Computed values

r²SCAN run on SrMg4Ge3 (space group P4/mmm, #123) finished: lattice constant a = 4.533 Å, lattice constant c = 8.765 Å, density = 3.713 g/cm³, mean distance to the nearest neighbour = 2.779 Å
PBEsol+SOC run on KNaPuCl6 (space group Cm) finished: net magnetic moment = 0.41 μB per atom
rVV10 run on Hf3Se2Te4 (space group P-3m1, #164) (remark: without LO-TO splitting) finished: highest zone-center phonon frequency = 196 cm⁻¹
r²SCAN run on LaSc2Si4 (space group Immm, #71) finished: density of states within about 0.2 eV of the Fermi level = 0.415 states/eV per atom
r²SCAN run on ZnBi2 (space group P-3m1, #164), +1.8% shear strain between [1-100] and [0001] finished: mean distance to the nearest neighbour = 2.796 Å, shortest distance from Bi to its first shell of neighbours = 2.796 Å, longest distance from Bi to its first shell of neighbours = 3.066 Å
PET-MAD-S 1.6 (machine-learned potential) run on CaAgBi2 (space group P4/nmm, #129) finished: formation energy = -0.46 eV per atom
WC run on CuPdCo2O4 (space group P2/m, #10) finished: density of states within about 0.2 eV of the Fermi level = 0.322 states/eV per atom
GGA-PBEsol run on Ga3NAs2 (space group I-4m2, #119) finished: volume = 18.3 Å³ per atom
HSE06 run on LaLuCu2O5 (space group Cm) finished: calculated band gap = 0.00 eV
PET-MAD-S 1.6 (machine-learned potential) run on NbV4Rh (space group F-43m, #216), +3% uniaxial strain along [001] finished: energy relative to the unstrained cell = 3.960 meV/atom, uniaxial stress, positive in tension = 3.224 GPa
r²SCAN run on Ca8Zn6AlCd (space group Cmmm, #65) finished: lattice constant a = 7.407 Å, lattice constant b = 14.80 Å, lattice constant c = 7.335 Å, density = 3.521 g/cm³, mean distance to the nearest neighbour = 3.171 Å
HSE06 run on CdGePAs (space group Pc, #7) finished: formation energy = -0.15 eV per atom
r²SCAN run on CaGe2S3 (space group I4/mmm, #139) finished: mean electron effective mass = 0.16 electron masses
r²SCAN run on Ca3Ti2O7 (space group I4/mmm) finished: volume = 12.0 Å³ per atom
r²SCAN run on GaVSe4 (space group P21212, #18) finished: net magnetic moment = 0.29 μB per atom
HSE06+D3 run on bcc Ar (space group Im-3m) (remark: doubtful: two programs disagree under rVV10) finished: mean distance to the nearest neighbour = 3.830 Å, lattice constant a = 4.422 Å, shortest distance from Ar to another atom = 3.830 Å
r²SCAN run on AgTlO2 (space group R-3m, #166), +3.6% biaxial strain in the (11-20) plane finished: density of states within about 0.2 eV of the Fermi level = 0.188 states/eV per atom, mean Fermi velocity = 2.259 10⁵ m/s, energy relative to the unstrained cell = 23.05 meV/atom, mean in-plane stress, positive in tension = 6.366 GPa
MS-PBEl run on WSe2 (space group P-6m2, #187), at 2 GPa finished: mean electron effective mass = 0.49 electron masses
r²SCAN run on La2NiZn3 (space group Pmm2, #25) finished: density of states within about 0.2 eV of the Fermi level = 0.796 states/eV per atom
HSE06 run on Ga6AlPSb6 (space group Imm2), -1% biaxial strain in the (001) plane finished: volume = 27.2 Å³ per atom
MS-PBEl run on MoPO5 (space group C2/c, #15), at 4 GPa finished: net magnetic moment = 0.14 μB per atom
GGA-PBEsol run on cubic CsPbCl3, +1% uniaxial strain along [110] finished: energy relative to the unstrained cell = 0.151 meV/atom, uniaxial stress, positive in tension = 0.164 GPa
GGA-PBEsol run on HfTiGe (space group P-62m) finished: density of states within about 0.2 eV of the Fermi level = 0.514 states/eV per atom
r²SCAN run on Sr7In3O2 (space group Cmmm, #65) finished: lattice constant a = 5.129 Å, lattice constant b = 25.47 Å, lattice constant c = 5.267 Å, density = 4.777 g/cm³, mean distance to the nearest neighbour = 2.781 Å, shortest distance from In to its first shell of neighbours = 3.339 Å